optB88-vdW//rev-vdW-DF2 run on SiF3 on Si-terminated IrSi(011) (cell axes b < a < c) pre-covered with 5.1 Cl/nm², slab cell with a surface area of 1.57 nm² (remark: the same calculation in rev-vdW-DF2 missed its lab check on clean surfaces) finished: formation energy referenced to gas-phase HF, SiH4 and H2 = -4.69 eV, shift in adsorption energy vs. the clean surface (positive if weaker) = 0.54 eV
HISS run on Zn_Hf near the a-HfO2/a-InGa3Zn2O8 interface, a-HfO2 side of interface 1, 1.0 Å in, bonded to 5 O, EF = E_VBM of amorphous InGa3Zn2O8, against elemental hcp Zn and hcp Hf (remark: one site in one model; not converged with the cell's size; a hybrid's energy for a metal is a doubtful reference; not checked against measurements) finished: formation energy, charge state -2 = 13.95 eV
r2SCAN+rVV10//rev-vdW-DF2 run on Al(hfac) adsorbed on Rh(100), hfac: hexafluoroacetylacetonate (remark: the same calculation in rev-vdW-DF2 missed its lab check) finished: formation energy E_f with respect to solid aluminum and gaseous H2O, CH4, HF and H2 = 5.80 eV
RPBE//rev-vdW-DF2 run on C2H5 adsorbed on Ru(0001) precovered with 1.3 cod per nm², 1.59 nm² cell, cod: 1,5-cyclooctadiene (remark: the same calculation in rev-vdW-DF2 missed its lab check on clean surfaces) finished: E_form using CH4 gas and H2 gas as references = 1.91 eV
DFT (r2SCAN) run on Si_C near the SiO2/4H-SiC heterointerface, model 3 with both polar faces, 0.5 Å into the 4H-SiC from interface 2, the C face, (000-1), of 4H-SiC against SiO2, at a site bonded to 4 Si, Fermi level at the VBM of 4H-SiC, against Si and graphite (remark: one site in one model; not converged with the cell's size; not checked against measurements) finished: formation energy, charge state +2 = 3.84 eV
rev-vdW-DF2 run on Al(N(CH3)2)F* on Al-terminated Ni2Al3(10-11) (remark: this method missed its lab check) finished: formation energy E_f with respect to solid aluminum and gaseous CH4, NH3, HF and H2 = -1.43 eV
optB88-vdW//rev-vdW-DF2 run on atomic H adsorbed on Si-terminated tetragonal MoSi2(112) precovered with 3.6 (Cp) per nm², slab cell with a surface area of 1.65 nm² (remark: the same calculation in rev-vdW-DF2 missed its lab check on clean surfaces; the search may have missed a lower arrangement of the layer) finished: H2(g)-referenced formation energy = -0.19 eV
RPBE//rev-vdW-DF2 run on cyclo[CCHCHCHCH] adsorbate on the Si/Ti-terminated (131) surface of C54-phase TiSi2 (axis setting a < b < c) (remark: the same calculation in rev-vdW-DF2 missed its lab check) finished: E_form using CH4 gas and H2 gas as references = 5.82 eV
rev-vdW-DF2 run on Si(CH3)2 adsorbed on Al/Cu-terminated θ-CuAl2(101) (remark: this method missed its lab check) finished: formation energy referenced to gas-phase CH4, SiH4 and H2 = 0.26 eV
r2SCAN+rVV10//rev-vdW-DF2 run on SiHCl2 adsorbed on Si-terminated MnP-type RhSi(011) (axes b < a < c) precovered with 4.4 PF3 per nm², 1.58 nm² cell (remark: the same calculation in rev-vdW-DF2 missed its lab check on clean surfaces) finished: formation energy referenced to gas-phase HCl, SiH4 and H2 = -2.04 eV
r2SCAN+rVV10//rev-vdW-DF2 run on cyclo[C(CH3)(SiCl2)CHCHCHCH] in the adsorbed state on the (210) facet of HfSi terminated by silicon (Miller indices for b < c < a) (remark: the same calculation in rev-vdW-DF2 missed its lab check) finished: energy of formation from CH4(g), SiH4(g), HCl(g) and H2(g) = 3.40 eV
optB88-vdW//rev-vdW-DF2 run on CH2OH(ads) on CO-precovered Mo(321) with a CO areal density of 9.0 × 10^14 cm⁻², slab cell with a surface area of 1.11 nm² (remark: the same calculation in rev-vdW-DF2 missed its lab check on clean surfaces; the layer rearranges into a higher form than its reference, and a lower one may exist; the layer has a lower arrangement that the search missed; the search may have missed a lower arrangement of the layer) finished: formation energy referenced to gas-phase CH4, H2O and H2 = 0.71 eV, shift in adsorption energy vs. the clean surface (positive if weaker) = 0.43 eV
RPBE//rev-vdW-DF2 run on Ru(acac)2 adsorbed on Al-terminated RuAl(100) precovered with 13.6 O per nm², 1.61 nm² cell, acac: acetylacetonate (remark: the same calculation in rev-vdW-DF2 missed its lab check on clean surfaces; the surface itself rearranges; the layer rearranges into a lower form than its reference; an adsorbed state may be short-lived; the layer has a lower arrangement that the search missed; the search may have missed a lower arrangement of the layer; may include a further rebuilding of the surface) finished: formation energy taking Ru(s), CH4(g), H2O(g) and H2(g) as the reference states = 13.85 eV
hybrid DFT (HSE06) run on an O vacancy near the interface of amorphous SiO2 on β-Ga2O3(010), 5.8 Å into the amorphous SiO2 from interface 1, at a site bonded to 2 Si, Fermi level at the VBM of β-Ga2O3, against O2 molecules (remark: one site in one model; not checked against measurements) finished: formation energy, charge state +1 = 3.68 eV, formation energy, charge state 0 = 5.42 eV
rev-vdW-DF2 run on OH(ads) on PF3-precovered Ir(111) with a PF3 areal density of 2.9 × 10^14 cm⁻², slab cell with a surface area of 1.03 nm² (remark: this method missed its lab check on clean surfaces) finished: E_form using H2O gas and H2 gas as references = 0.21 eV, shift in adsorption energy vs. the clean surface (positive if weaker) = 0.01 eV
rev-vdW-DF2 run on Rh(cyclo[CCHCHCHCH]) adsorbed on Al/Rh-terminated RhAl(110) precovered with 4.9 AlCl per nm², 1.01 nm² cell (remark: this method missed its lab check on clean surfaces; an adsorbed state may be short-lived) finished: formation energy, ΔE_form, using solid Rh, CH4 gas and H2 gas as references = 4.86 eV, shift in adsorption energy vs. the clean surface (positive if weaker) = -1.41 eV
RPBE//rev-vdW-DF2 run on AlCl4 adsorbed on Al-terminated D023-ZrAl3(110) (remark: the same calculation in rev-vdW-DF2 missed its lab check) finished: formation energy, ΔE_form, using solid Al, HCl gas and H2 gas as references = -5.22 eV
HISS run on O vacancy near the interface of HfO2/SiO2 on Si(001), 2.8 Å into the amorphous HfO2 from interface 3, the second interface of SiO2 with HfO2, at a site bonded to 4 Hf, Fermi level at the VBM of Si, against O2 molecules (remark: one site in one model; not checked against measurements) finished: formation energy, charge state 0 = 6.66 eV
RPBE//rev-vdW-DF2 run on SiHBr2 adsorbate on Mo5Si3(110), Si-terminated (remark: the same calculation in rev-vdW-DF2 missed its lab check) finished: formation energy referenced to gas-phase HBr, SiH4 and H2 = -2.24 eV
r2SCAN+rVV10//rev-vdW-DF2 run on CoF on the mixed cobalt/silicon-terminated CoSi2 (110) surface (remark: the same calculation in rev-vdW-DF2 missed its lab check; some starts fell apart, so it may be short-lived) finished: formation energy, ΔE_form, using solid Co, HF gas and H2 gas as references = -0.28 eV
RPBE//rev-vdW-DF2 run on CH2NC adsorbed on Ni-terminated δ-Ni2Si(100) (axes b < a < c) precovered with 15.3 Si per nm², 1.05 nm² cell (remark: the same calculation in rev-vdW-DF2 missed its lab check on clean surfaces) finished: formation energy referenced to gas-phase CH4, NH3 and H2 = 4.14 eV, shift in adsorption energy vs. the clean surface (positive if weaker) = 0.04 eV
HISS run on interstitial H near the interface of Al2SiO5 on GaN(0001), 1.8 Å into the GaN from interface 1, the Ga face, (0001), of GaN against Al2SiO5, bonded to 1 N at charge +1, bonded to 1 Ga at charge -1, Fermi level at the VBM of GaN, against H2 molecules (remark: one site in one model; not checked against measurements) finished: formation energy, charge state +1 = -1.72 eV
hybrid DFT (HSE06) run on Zn_Al near the a-Al2O3/a-InGaZn4O7 interface, 0.1 Å into the amorphous Al2O3 from interface 2, at a site bonded to 4 O, Fermi level at the VBM of amorphous InGaZn4O7, against hcp Zn and fcc Al (remark: one site in one model; a hybrid's energy for a metal is a doubtful reference; not checked against measurements) finished: formation energy, charge state 0 = 6.36 eV, formation energy, charge state -1 = 7.18 eV
DFT (r2SCAN) run on O_i near the Al2O3/GaAs(001) interface with Ga termination, 2.4 Å into the GaAs from interface 2, the lower cation-terminated (001) face of GaAs against Al2O3, bonded to 1 As + 1 Ga at charge 0, bonded to 4 Ga at charge -2, Fermi level at the VBM of GaAs, against O2 molecules (remark: one site in one model; its depth differs with its charge; not checked against measurements) finished: formation energy, charge state -1 = 0.79 eV, formation energy, charge state -2 = 0.81 eV
optB88-vdW//rev-vdW-DF2 run on CHC on Al/Co-terminated CoAl(110) in the presence of preadsorbed oxygen (6.6 × 10¹⁴ atoms/cm²), slab cell with a surface area of 0.91 nm² (remark: the same calculation in rev-vdW-DF2 missed its lab check on clean surfaces) finished: E_form using CH4 gas and H2 gas as references = 2.38 eV, shift in adsorption energy vs. the clean surface (positive if weaker) = -0.07 eV
hybrid DFT (HSE06) run on near-interface V_Ge in a SiO2/Si0.5Ge0.5(001) stack (Si0.5Ge0.5 strained to the Si lattice), interface 2, 6.2 Å into the Si0.5Ge0.5, site coordinated by 2 Ge and 2 Si, Fermi level at the valence-band maximum of Si0.5Ge0.5, relative to Ge (remark: one site in one model; not checked against measurements) finished: formation energy, charge state 0 = 3.31 eV
hybrid DFT (HSE06) run on interstitial O near the interface of amorphous HfO2 on amorphous In2O3, 0.0 Å into the amorphous HfO2 from interface 1, bonded to 1 Hf + 2 O at charge +2, bonded to 2 Hf + 1 In at charge -2, Fermi level at the VBM of amorphous In2O3, against O2 molecules (remark: one site in one model; not converged with the cell's size; not checked against measurements) finished: formation energy, charge state +2 = -1.14 eV, formation energy, charge state -1 = 3.14 eV
HISS run on interstitial O near the orthorhombic Hf0.5Zr0.5O2(100)/amorphous SiO2 interface, 0.4 Å into the orthorhombic Hf0.5Zr0.5O2 from interface 1, bonded to 1 Hf + 2 O at charge +2, bonded to 1 Hf + 1 Si + 1 Zr at charge -2, Fermi level at the VBM of orthorhombic Hf0.5Zr0.5O2, against O2 molecules (remark: one site in one model; its depth differs with its charge; not checked against measurements) finished: formation energy, charge state +1 = -0.81 eV
optB88-vdW//rev-vdW-DF2 run on CH2C(CH2)N on the mixed hafnium/nitrogen-terminated HfN (100) surface (remark: the same calculation in rev-vdW-DF2 missed its lab check) finished: formation energy referenced to gas-phase CH4, NH3 and H2 = 1.78 eV
HISS run on H interstitial in 1:1:1 (In:Sn:Zn) amorphous In-Sn-Zn oxide, averaged across sites, EF at the CBM, relative to half the H2 energy (remark: a learned potential made the glass; not checked against measurements) finished: formation energy of the defect in the +1 charge state = -0.67 eV, formation energy in charge state -1 (hydride configurations only for charge -1) = 1.01 eV
hybrid DFT (HSE06) run on interstitial In near the interface of amorphous SiO2 on amorphous InGaZnO4 (model 2), 3.7 Å into the amorphous SiO2 from interface 2, bonded to 4 O at charge +3, bonded to 1 O at charge +1, Fermi level at the VBM of amorphous InGaZnO4, against tetragonal In (remark: one site in one model; includes a wider rearrangement of the stack; not converged with the cell's size; a hybrid's energy for a metal is a doubtful reference; not checked against measurements) finished: formation energy, charge state +2 = -5.06 eV
RPBE//rev-vdW-DF2 run on H* on Si-terminated Mo3Si(110) pre-covered with 17.7 H nm⁻², slab cell with a surface area of 1.35 nm² (remark: the same calculation in rev-vdW-DF2 missed its lab check on clean surfaces; the layer rearranges into a higher form than its reference, and a lower one may exist; an adsorbed state may be short-lived; the search may have missed a lower arrangement of the layer) finished: H2(g)-referenced formation energy = 0.11 eV, shift in adsorption energy vs. the clean surface (positive if weaker) = 0.05 eV